Computed values

At the r2SCAN+rVV10 level, the etch step (*Ge)SiH(OH)2 + H2O(g) → *GeH + SiH(OH)3(g) (H2O breaking the last Si-Ge back bond) on H-terminated Ge(111) (one H per surface Ge atom) (A_cell = 1.25 nm²) (remark: so low a frequency is only rough) shows a TS imag. freq. (lower limit) of 150 cm^-1. At the r2SCAN+rVV10 level, the etch step Cl2(g) → Cl (held as an anion, near the surface but with no covalent bond to it) + Cl (on the site's own Si and its neighbour Si), with the surface's Si-Si (the named bond) parted (the first reaction of Cl2 near the Si-Si dimer bond of (*Si)2(*SiCl)SiCl; biaxially strained by -2%) on Si(100)-(2×1), with one Cl on each dimer atom (1.14 nm² cell) (remark: so low a frequency is only rough) shows a TS imag. freq. (lower limit) of 89 cm^-1. According to r2SCAN+rVV10, the reaction O-AlMeCl* + H2O2 → O-AlCl(OMe)* + H2O (oxidant's insertion; following O-H* + AlMe2Cl → O-AlMeCl* + CH4; the grafted Al is bonded to one O and two OH of the surface) on α-Al₂O₃(0001) hydroxylated to 15.3 bridging OH/nm² (A_cell = 1.37 nm²) (remark: a structure isn't fully relaxed) has a lower bound on the imaginary barrier frequency ω‡ of 315 cm^-1.